3C-SiC (F-43m), under uniaxial strain of +2% in the [110] direction, other dimensions fixed
functional: LDA
hole mass (harmonic mean over directions): 0.513 m_e
energy relative to the unstrained cell: 6.472 meV/atom
uniaxial stress, positive in tension: 10.10 GPa
measured: unstrained SiC (3C, F-43m): hole mass = 0.45 m_e

NaNbS2 (P63/mmc)
functional: PBEsol
calculated smallest direct gap: 1.398 eV

ordered In0.5Ga0.5N (R3m)
functional: PET-OMat-S (machine-learned potential)
volume: 13.9 Å³/atom

Mg2GeO4 (Fd-3m)
functional: LDA
mean electron effective mass: 0.33 m_e

PtCu3 (Pm-3m)
functional: PBE
volume: 12.9 Å³/atom

InAlN2 (P3m1)
functional: PBE
formation energy: -0.65 eV/atom

alpha-Sn (Fd-3m), uniaxial strain ∥ [110]: -2.4%
functional: PET-OMAD-S (machine-learned potential)
energy relative to the unstrained cell: 3.395 meV/atom
uniaxial stress, positive in tension: -1.278 GPa

CaPd2P2 (I4/mmm)
functional: PBEsol
volume: 16.3 Å³/atom